First-principles data

Formula & Case & Functional & Remark & Result \\
\hline
Ruddlesden-Popper phase Ca$_{2}$SnO$_{4}$ & stress-free, space group Pbca & r2SCAN+rVV10 & not checked against measurements & VBM O fraction 0.93; VBM Ca fraction 0.05; normalized projection of the CBM onto O atoms 0.46; normalized projection of the CBM onto Sn atoms 0.31; normalized projection of the CBM onto Ca atoms 0.23 \\
coherent, periodic (001) multilayer of perovskite-phase SrTiO$_{3}$ and SrSnO$_{3}$ & 1 and 1 cation planes in turn, stress-free, space group P1 & r2SCAN+rVV10 & not checked against measurements; its symmetry isn't settled & VBM O fraction 0.98; normalized projection of the CBM onto Ti atoms 0.92; normalized projection of the CBM onto O atoms 0.06 \\
scandium-doped anatase TiO$_{2}$ (16 f.u. cell, 3 Ti → Sc, 1 additional Sc inserted interstitially) & lowest arrangement found, stress-free, space group P1 & r2SCAN+rVV10 & not checked against measurements & VBM O fraction 0.97; normalized projection of the CBM onto Ti atoms 0.89; normalized projection of the CBM onto O atoms 0.07 \\
SrTiO$_{3}$ in its perovskite form & (001) film clamped to the lattice of SrNbO3, space group Ima2 & r2SCAN+rVV10 & not checked against measurements & VBM O fraction 0.97; normalized projection of the CBM onto Ti atoms 0.91; normalized projection of the CBM onto O atoms 0.07 \\
defective anatase TiO$_{2}$ (16 f.u. cell, 4 Ti → Ta, 1 Ti vacancy) & lowest arrangement found, stress-free, space group P-4m2 & r2SCAN+rVV10 & not checked against measurements & VBM O fraction 0.98; normalized projection of the CBM onto Ti atoms 0.86; normalized projection of the CBM onto Ta atoms 0.11 \\
anatase-type TiO$_{2}$ with Sn occupying 1 of the Ti sites in 8 formula units & (101) film at -2% biaxial strain, space group Cm & r2SCAN+rVV10 & not checked against measurements & VBM O fraction 0.97; normalized projection of the CBM onto Ti atoms 0.98 \\
BaTiO$_{3}$ (perovskite, 8 f.u. cell, 7 Hf in place of Ti) & one quasi-random cell, stress-free, space group Pm-3m & r2SCAN+rVV10 & not checked against measurements & VBM O fraction 0.99; normalized projection of the CBM onto Ti atoms 0.72; normalized projection of the CBM onto Hf atoms 0.20; normalized projection of the CBM onto O atoms 0.07 \\
anatase TiO2 with 2 Y for Ti and 1 O vacancy in 8 formula units & lowest arrangement found, stress-free, space group P1 & r2SCAN+rVV10 & not checked against measurements; the anatase cell is probably only metastable; the anatase cell is partly reconstructed & VBM O fraction 0.91; VBM Ti fraction 0.07; normalized projection of the CBM onto Ti atoms 0.95; normalized projection of the CBM onto O atoms 0.05 \\
anatase TiO$_{2}$ co-doped with 1 Dy on Ti and 1 F on O sites per 8 formula units & lowest arrangement found, stress-free, space group Cm & r2SCAN+rVV10 & not checked against measurements; the anatase cell is probably only metastable; 4f levels left out & VBM O fraction 0.94; normalized projection of the CBM onto Ti atoms 0.98 \\
TiO$_{2}$ (anatase, 8 f.u.) with Ti partially replaced by 2 La and 1 W & lowest arrangement found, stress-free, space group P1 & r2SCAN+rVV10 & not checked against measurements; the anatase cell is probably only metastable; the anatase cell is partly reconstructed & VBM O fraction 0.94; normalized projection of the CBM onto Ti atoms 0.93; normalized projection of the CBM onto O atoms 0.05 \\
rutile-phase TiO$_{2}$ with 1 substitutional Si on the Ti sublattice per 8-formula-unit supercell & (001) film at +2% biaxial strain, space group C2 & r2SCAN+rVV10 & not checked against measurements & VBM O fraction 0.96; normalized projection of the CBM onto Ti atoms 0.93; normalized projection of the CBM onto O atoms 0.07 \\
anatase TiO$_{2}$ supercell of 8 formula units with 1 Ti replaced by Nd and 1 H added interstitially & lowest arrangement found, stress-free, space group P1 & r2SCAN+rVV10 & not checked against measurements; 4f levels left out & VBM O fraction 0.97; normalized projection of the CBM onto Ti atoms 0.96 \\
Ruddlesden-Popper phase Ca$_{3}$Hf$_{2}$O$_{7}$ & (001) film at +2% biaxial strain, space group Cmc21 & r2SCAN+rVV10 & not checked against measurements & VBM O fraction 0.94; normalized projection of the CBM onto Hf atoms 0.79; normalized projection of the CBM onto Ca atoms 0.15; normalized projection of the CBM onto O atoms 0.06 \\
Ruddlesden-Popper phase Ba$_{3}$Ti$_{2}$O$_{7}$ & (001) film at +2% biaxial strain, space group Fmm2 & r2SCAN+rVV10 & not checked against measurements & VBM O fraction 0.98; normalized projection of the CBM onto Ti atoms 0.86; normalized projection of the CBM onto O atoms 0.12 \\
Ruddlesden-Popper phase Sr$_{2}$ZrO$_{4}$ & (001) film at +2% biaxial strain, space group P42/ncm & r2SCAN+rVV10 & not checked against measurements & VBM O fraction 0.94; VBM Sr fraction 0.05; normalized projection of the CBM onto Zr atoms 0.82; normalized projection of the CBM onto Sr atoms 0.15 \\
(110)-oriented TiO$_{2}$/SnO$_{2}$ superlattice in the rutile structure & 3 and 1 cation planes in turn, stress-free, space group P1 & r2SCAN+rVV10 & not checked against measurements; the rutile cell can't hold a distortion that may lower it & VBM O fraction 0.99; normalized projection of the CBM onto Ti atoms 0.89; normalized projection of the CBM onto O atoms 0.07 \\
rutile TiO2 with 2 Ga for Ti and 1 O vacancy in 8 formula units & lowest arrangement found, (110) film at +2% biaxial strain, space group P1 & r2SCAN+rVV10 & not checked against measurements; for one orientation of the dopants & VBM O fraction 0.99; normalized projection of the CBM onto Ti atoms 0.90; normalized projection of the CBM onto O atoms 0.06 \\
CaTiO$_{3}$ in its perovskite form & (001) film clamped to the lattice of LaNiO3, space group P21/m & r2SCAN+rVV10 & not checked against measurements & VBM O fraction 0.96; normalized projection of the CBM onto Ti atoms 0.94; normalized projection of the CBM onto O atoms 0.05 \\
NaTaO$_{3}$ in its perovskite form & (001) film at +1% biaxial strain, space group P21/m & r2SCAN+rVV10 & not checked against measurements & VBM O fraction 0.99; normalized projection of the CBM onto Ta atoms 0.95; normalized projection of the CBM onto O atoms 0.05 \\
SrHfO$_{3}$ in its perovskite form & (110) film at +2% biaxial strain, space group Pnma & r2SCAN+rVV10 & not checked against measurements & VBM O fraction 0.94; normalized projection of the CBM onto Hf atoms 0.82; normalized projection of the CBM onto Sr atoms 0.14 \\
(110)-oriented TiO$_{2}$/HfO$_{2}$ superlattice in the rutile structure & 3 and 1 cation planes in turn, stress-free, space group Pm & r2SCAN+rVV10 & not checked against measurements; the rutile cell can't hold a distortion that may lower it & VBM O fraction 0.99; normalized projection of the CBM onto Ti atoms 0.95 \\
SrTiO$_{3}$ (perovskite, 4 f.u. cell, 3 Ba in place of Sr) & lowest arrangement found, (001) film at +1% biaxial strain, space group Pmm2 & r2SCAN+rVV10 & not checked against measurements; for one orientation of the dopants & VBM O fraction 0.99; normalized projection of the CBM onto Ti atoms 0.92; normalized projection of the CBM onto O atoms 0.06 \\
perovskite BaTiO$_{3}$ with 1 Ti substituting for Ba and 1 Ba vacancy per 8 formula units & lowest arrangement found, stress-free, space group Pm & r2SCAN+rVV10 & not checked against measurements & VBM O fraction 0.99; normalized projection of the CBM onto Ti atoms 0.89; normalized projection of the CBM onto O atoms 0.10 \\
SrTiO$_{3}$ in its perovskite form & (110) film at -1% biaxial strain, space group Imm2 & r2SCAN+rVV10 & not checked against measurements & VBM O fraction 0.98; normalized projection of the CBM onto Ti atoms 0.93 \\